Calculated properties

Q: What does vdW-DF2 give for the (010) surface of Rh2O3 (Pbcn) (10.3 Å film) (remark: doubtful: it includes the strain energy of another functional's geometry)?
A: The E_surf is 1.64 J/m2.

Q: What does EAM (force field) give for the (11-20) surface of PtAu3 (P-6m2) (4.2 Å film)?
A: The E_surf is 0.74 J/m2.

Q: What does PET-MAD-S 1.6 (machine-learned potential) give for a (100) slab of tetragonal Sn5As4P (I4/mmm, No. 139) (8.0 Å thick)?
A: The E_surf is 0.46 J/m2.

Q: What does PET-OMAD-S (machine-learned potential) give for a (110) slab of monoclinic TaAu5 (C2/m, No. 12) (11.1 Å thick)?
A: The E_surf is 1.51 J/m2.

Task: estimate the r2SCAN meta-GGA result for a (11-20) slab of rhombohedral InGaAl3Sb5 (R3m, No. 160) (6.6 Å thick).
Answer: E_surf 0.59 J/m2

Task: estimate the r2SCAN meta-GGA result for the (10-10) surface of wurtzite BP (P63mc) (13.8 Å film).
Answer: E_surf 1.60 J/m2

Q: What does optB86b-vdW give for a (101) slab of tetragonal TaRh2 (I41/amd, No. 141) (7.6 Å thick) (remark: doubtful: it includes the strain energy of another functional's geometry)?
A: The E_surf is 3.09 J/m2.

Task: estimate the HISS result for a (010) slab of orthorhombic Zr2Co2Al (Immm, No. 71) (13.0 Å thick) (remark: doubtful: it includes the strain energy of another functional's geometry).
Answer: E_surf 2.25 J/m2

Q: What does HSE06 hybrid DFT give for a (0001) slab of hexagonal hafnium digermanide (P6222, No. 180) (11.6 Å thick) (remark: doubtful: it includes the strain energy of another functional's geometry)?
A: The E_surf is 1.75 J/m2.

Task: estimate the PET-MAD-S 1.6 (machine-learned potential) result for the (001) surface of YZr5Zn6 (Immm) (21.2 Å film).
Answer: E_surf 1.84 J/m2

Q: What does DFT-LDA give for a (110) slab of monoclinic Y8FeGa2 (C2/m, No. 12) (9.5 Å thick) (remark: doubtful: it includes the strain energy of another functional's geometry)?
A: The E_surf is 1.13 J/m2.

Q: What does DFT (PBEsol) give for the (010) surface of MgCu2In2S5 (Cm) (3.9 Å film)?
A: The E_surf is 0.44 J/m2.

Task: estimate the DFT (PBEsol) result for a (100) slab of tetragonal LaNiAgSi2 (P4/nmm, No. 129) (8.3 Å thick).
Answer: E_surf 1.57 J/m2

Q: What does r²SCAN+rVV10 give for the (11-20) surface of Mg2Cd2S3Te (R3m) (6.3 Å film) (remark: doubtful: it includes the strain energy of another functional's geometry)?
A: The E_surf is 0.56 J/m2.

Q: What does r2SCAN meta-GGA give for a (010) slab of monoclinic Ni2AlP (P21/c, No. 14) (10.9 Å thick)?
A: The E_surf is 1.55 J/m2.

Task: estimate the r2SCAN meta-GGA result for the (110) surface of MgRh2In (Fm-3m) (6.6 Å film).
Answer: E_surf 1.66 J/m2

Q: What does DFT (PBEsol) give for a (001) slab of orthorhombic BaAuGa2 (Cmcm, No. 63) (3.6 Å thick)?
A: The E_surf is 0.88 J/m2.

Task: estimate the LDA+U+SOC result for a (0001) slab of hexagonal plutonium trichloride (P63/m, No. 176) (4.2 Å thick) (remark: doubtful: it includes the strain energy of another functional's geometry).
Answer: E_surf 0.29 J/m2

Task: estimate the PET-OMat-S (machine-learned potential) result for a (010) slab of orthorhombic Cd2Zn3S4Se (Imm2, No. 44) (7.9 Å thick).
Answer: E_surf 0.34 J/m2

Task: estimate the r2SCAN meta-GGA result for a (101) slab of tetragonal Ta4FePt (P4/mcc, No. 124) (3.9 Å thick).
Answer: E_surf 2.75 J/m2

Task: estimate the PET-OMat-S (machine-learned potential) result for a (100) slab of tetragonal SrNiGe3 (I4mm, No. 107) (4.3 Å thick).
Answer: E_surf 0.69 J/m2

Task: estimate the PET-OMat-S (machine-learned potential) result for a (100) slab of tetragonal VZnGa2 (I-4m2, No. 119) (3.6 Å thick).
Answer: E_surf 1.44 J/m2

Q: What does r2SCAN meta-GGA give for a (110) slab of tetragonal MgLa4Cu (P4/mmm, No. 123) (10.4 Å thick)?
A: The E_surf is 0.77 J/m2.

Q: What does vdW-DF-C09 give for a (100) slab of lithium tungstate-IV (C2/c, No. 15) (9.8 Å thick) (remark: doubtful: it includes the strain energy of another functional's geometry)?
A: The E_surf is 0.67 J/m2.

Q: What does DFT (PBEsol) give for a (100) slab of orthorhombic Ag2SnSTe2 (Cmc21, No. 36) (19.9 Å thick)?
A: The E_surf is 0.15 J/m2.

Q: What does r2SCAN meta-GGA give for the (001) surface of ScTi3 (Pmmn) (20.9 Å film)?
A: The E_surf is 1.72 J/m2.

Task: estimate the DFT (PBEsol) result for a (11-20) slab of hexagonal CoNi (P-6m2, No. 187) (7.4 Å thick).
Answer: E_surf 2.94 J/m2

Q: What does r²SCAN+rVV10 give for a (11-20) slab of hexagonal ZrAgAl (P63/mmc, No. 194) (9.1 Å thick) (remark: doubtful: it includes the strain energy of another functional's geometry)?
A: The E_surf is 1.83 J/m2.

Task: estimate the HSE06 hybrid DFT result for the (110) surface of BaSr3Cu2 (C2/m) (8.3 Å film) (remark: doubtful: it includes the strain energy of another functional's geometry).
Answer: E_surf 0.48 J/m2

Task: estimate the HSE06 hybrid DFT result for a (0001) slab of hexagonal TaSn2 (P6422, No. 181) (7.4 Å thick) (remark: doubtful: it includes the strain energy of another functional's geometry).
Answer: E_surf 1.46 J/m2

Task: estimate the r²SCAN+D4 result for a (11-20) slab of rhombohedral Ba4SSe3 (R-3m, No. 166) (4.6 Å thick).
Answer: E_surf 0.61 J/m2

Task: estimate the SOGGA result for a (110) slab of monoclinic SrV3O8 (C2/m, No. 12) (14.0 Å thick) (remark: doubtful: it includes the strain energy of another functional's geometry).
Answer: E_surf 1.01 J/m2